Calculated properties

The etch step (*O)2(*S)SiF + H(g) → (*O)2SiHF + *S• (H• breaking the Si-S back bond, from the Si side; S in place of one of the site's O neighbours) on (101) surface of α-cristobalite SiO$_2$ with a single-silanol density of 4.9 nm⁻² (1.63 nm² cell) was studied in r2SCAN+rVV10, where its zero-point correction to the activation barrier (from the adsorbed state) equals 0.15 eV, its zero-point correction to the transition-state energy (relative to the separated reactants) equals 0.17 eV, its zero-point correction to the adsorption energy before reaction equals 0.02 eV and its zero-point correction to the reaction energy (from the separated reactants to the product) equals 0.19 eV.
The etch step *NH + HBr(g) → Br (held as an anion, near the surface but with no covalent bond to it) + *NH-H (HBr splitting its H-Br bond) on slab of GaN(10-10) with one NH$_2$ adsorbed at each top-layer Ga site and one H at each top-layer N site (0.99 nm² cell) was studied in r2SCAN+rVV10 (remark: the saddle covers only a later part of the step; the saddle may be that of another motion), where its zero-point correction to the activation barrier (from the start of the path) equals -0.05 eV and its zero-point correction to the transition-state energy (relative to the separated reactants) equals 0.04 eV.
Within r2SCAN+rVV10, the etch step (*Si)GeCl3 + Cl(g) → *Si• + GeCl4(g) (Cl• breaking the last Ge-Si back bond, from the Ge side; once the site has reacted with 2 Cl2) on Si$_{0.5}$Ge$_{0.5}$(100)-(2×1), with one Cl on each dimer atom (at a site where one Ge atom starts bonded to Cl at 2.17, Cl at 2.18, Cl at 2.19, Si at 2.53 Å, 1.22 nm² cell) (remark: includes the strain of a crowded layer; one random arrangement of the alloy) is found to have a zero-point correction to the activation barrier (from the adsorbed state) of -0.01 eV.
The etch step (*N)SiF3 + CH3F(g) → *N(CH3) + SiF4(g) (CH3F breaking the last Si-N back bond; once the site has reacted with 2 HF) on amorphous Si$_3$N$_4$ with F and NH surface densities of 4.3 and 4.3 nm⁻², respectively (at the Si that starts bonded to F at 1.57, F at 1.58, F at 1.58 and N at 1.67 Å, whose 1.67 Å bond breaks, 1.16 nm² cell) was studied in r2SCAN+rVV10 (remark: one patch of a glass that a learned potential made; one site of one small amorphous model; the surface is metastable, as it has a lower form), where its zero-point correction to the activation barrier (from the adsorbed state) equals -0.05 eV, its zero-point correction to the transition-state energy (relative to the separated reactants) equals -0.02 eV and its zero-point correction to the adsorption energy before reaction equals 0.03 eV.
Within r2SCAN+rVV10, the etch step (*Si)(*SiH)2SiI + I2(g) → (*Si)(*SiH)SiI2 + *SiHI (I2 breaking the Si-Si chain bond) on Si(110) surface with each topmost Si atom bonded to one H atom (1.25 nm² cell) is found to have a zero-point correction to the activation barrier (from the adsorbed state) of 0.02 eV, a zero-point correction to the transition-state energy (relative to the separated reactants) of 0.02 eV, a zero-point correction to the adsorption energy before reaction of 0.01 eV and a zero-point correction to the reaction energy (from the separated reactants to the product) of 0.03 eV.
Within r2SCAN+rVV10, the reaction InMe2* → InMe* + Me* (further dissociation; following InMe3 → InMe2* + Me*; the grafted In is bonded to one N of the surface) on bare TiN(100) (1.16 nm² cell) (remark: its electronic state is in doubt; the reference surface relaxed to a lower form) is found to have a zero-point correction to the activation barrier of -0.03 eV and a zero-point correction to the reaction energy of -0.02 eV.
Within r2SCAN+rVV10, the etch step (*Ge)GeCl3 + H2O(g) → *GeH + GeCl3(OH)(g) (H2O breaking the last Ge-Ge back bond) on Ge(111) surface with each topmost Ge atom bonded to one H atom (1.25 nm² cell) is found to have a zero-point correction to the activation barrier (from the adsorbed state) of -0.10 eV, a zero-point correction to the transition-state energy (relative to the separated reactants) of -0.06 eV, a zero-point correction to the adsorption energy before reaction of 0.05 eV and a zero-point correction to the reaction energy (from the separated reactants to the separated products) of -0.03 eV.
Within r2SCAN+rVV10, the ligand transfer F* + BF2Cl → Cl* + BF3, which hands Cl to a top La atom (originally bonded to 9 F) on LaF$_3$(0001) surface (1.33 nm² cell) is found to have a zero-point correction to the activation barrier (from the adsorbed state) of 0.00 eV, a zero-point correction to the transition-state energy (relative to the separated reactants) of 0.04 eV, a zero-point correction to the adsorption energy before reaction of 0.04 eV and a zero-point correction to the reaction energy (from the separated reactants to the separated products) of 0.03 eV.
Within r2SCAN+rVV10, the etch step Br2(g) → Br (on 1 O) + Br (on 1 Sn) (Br2 breaking its Br-Br bond) on clean rutile SnO$_2$(110) surface (1.29 nm² cell) (remark: may be too low, as electrons may enter the slab's coarsely sampled conduction band; sensitive to the slab's thickness) is found to have a zero-point correction to the activation barrier (from the adsorbed state) of -0.01 eV and a zero-point correction to the transition-state energy (relative to the separated reactants) of 0.01 eV.
Within r2SCAN+rVV10, the reaction BCl3 → BCl2* + Cl* (dissociative adsorption) on clean Pt(111) (1.07 nm² cell) (remark: its electronic state is in doubt) is found to have a zero-point correction to the activation barrier (from the adsorbed state) of -0.01 eV, a zero-point correction to the transition-state energy (relative to the separated reactants) of -0.02 eV, a zero-point correction to the adsorption energy before reaction of -0.01 eV and a zero-point correction to the reaction energy (from the separated reactants to the product) of -0.01 eV.
Within r2SCAN+rVV10, the reaction SbH3(g) → SbH2* + H* (dissociative adsorption; SbH2 goes to the Sn atom and H to the Ge atom) at the two atoms of one dimer (bare Ge and bare Sn) on otherwise H-covered Ge(001)-2×1 (2.56 nm² cell) is found to have a zero-point correction to the activation barrier (from the adsorbed state) of -0.05 eV, a zero-point correction to the transition-state energy (relative to the separated reactants) of 0.00 eV and a zero-point correction to the adsorption energy before reaction of 0.05 eV.
Within r2SCAN+rVV10, the reaction O-Al(iBu)2* + H2O → O-Al(iBu)(OH)* + isobutane (co-reactant's ligand exchange; following O-H* + Al(iBu)3 → O-Al(iBu)2* + isobutane; the grafted Al is bonded to one O and one OH of the surface) on hydroxylated α-Al$_2$O$_3$(0001) with 15.3 bridging OH per nm² (1.37 nm² cell) is found to have a zero-point correction to the activation barrier (from the adsorbed state) of -0.07 eV, a zero-point correction to the transition-state energy (relative to the separated reactants) of 0.02 eV, a zero-point correction to the adsorption energy before reaction of 0.10 eV and a zero-point correction to the reaction energy (from the separated reactants to the separated products) of 0.12 eV.
Within r2SCAN+rVV10, the etch step *La + *OH + HF(g) → *La-F + H2O(g) (HF turning OH into H2O) on hydroxylated hexagonal La2O3(0001), with 10.0 OH per nm² (1.20 nm² cell) (remark: the saddle covers only a later part of the step; the surface has many forms, and lower ones may exist; the surface is metastable, as it has a lower form) is found to have a zero-point correction to the activation barrier (from the start of the path) of 0.01 eV and a zero-point correction to the transition-state energy (relative to the separated reactants) of 0.13 eV.
Within r2SCAN+rVV10, the reaction SiH3(NiPr2) → SiH3* + NiPr2* (dissociative adsorption) on bare GaAs(110) surface (1.35 nm² cell) is found to have a zero-point correction to the activation barrier (from the adsorbed state) of -0.03 eV, a zero-point correction to the transition-state energy (relative to the separated reactants) of -0.02 eV, a zero-point correction to the adsorption energy before reaction of 0.01 eV and a zero-point correction to the reaction energy (from the separated reactants to the product) of -0.04 eV.
Within r2SCAN+rVV10, the reaction N-AlMeCl* + NH2 → N-AlMe(NH2)* + Cl (ligand's substitution by a radical; following N-H* + AlMe2Cl → N-AlMeCl* + CH4; the grafted Al is bonded to one N and one NH2 of the surface) on (10-10) surface of AlN with one NH$_2$ group on each outermost aluminum atom and one hydrogen atom on each outermost nitrogen atom (0.93 nm² cell) is found to have a zero-point correction to the activation barrier (from the adsorbed state) of 0.13 eV, a zero-point correction to the transition-state energy (relative to the separated reactants) of 0.16 eV and a zero-point correction to the reaction energy (from the separated reactants to the separated products) of 0.15 eV.
Within r2SCAN+rVV10, the reaction H2S → SH* + H* (dissociative adsorption) on bare InP(110) surface (1.47 nm² cell) is found to have a zero-point correction to the activation barrier (from the adsorbed state) of -0.09 eV, a zero-point correction to the transition-state energy (relative to the separated reactants) of -0.03 eV, a zero-point correction to the adsorption energy before reaction of 0.06 eV and a zero-point correction to the reaction energy (from the separated reactants to the product) of 0.05 eV.
The etch step *Ru + *Br → RuBr(g) (the Ru is an adatom, and takes Br from the terrace) on Ru(10-10) with a terrace Br coverage of 1.1 nm⁻² (0.92 nm² cell) was studied in r2SCAN+rVV10 (remark: another form of the site takes a further ligand with no barrier; its electronic state is in doubt; r2SCAN+rVV10's magnetism here may be an artefact), where its zero-point correction to the activation barrier equals -0.01 eV.
The reaction Si-H* + SiH3(NiPr2) → Si-SiH3* + HNiPr2 (ligand exchange on a hydrogen-ended surface) on 4H-SiC(0001) fully terminated by H on the top-layer Si atoms, one per atom (0.98 nm² cell) was studied in r2SCAN+rVV10 (remark: on the hexagonally stacked one of this polytype's two terraces), where its zero-point correction to the activation barrier (from the adsorbed state) equals 0.08 eV, its zero-point correction to the transition-state energy (relative to the separated reactants) equals 0.07 eV, its zero-point correction to the adsorption energy before reaction equals 0.00 eV and its zero-point correction to the reaction energy (from the separated reactants to the separated products) equals 0.06 eV.
Within r2SCAN+rVV10, the reaction O-H* + AlCl3 → O-AlCl2* + HCl (first ligand exchange) on hydroxylated anatase TiO$_2$(001) (4.7 terminal OH nm⁻²) (1.28 nm² cell) is found to have a zero-point correction to the activation barrier (from the adsorbed state) of -0.13 eV, a zero-point correction to the transition-state energy (relative to the separated reactants) of -0.09 eV, a zero-point correction to the adsorption energy before reaction of 0.04 eV and a zero-point correction to the reaction energy (from the separated reactants to the separated products) of -0.08 eV.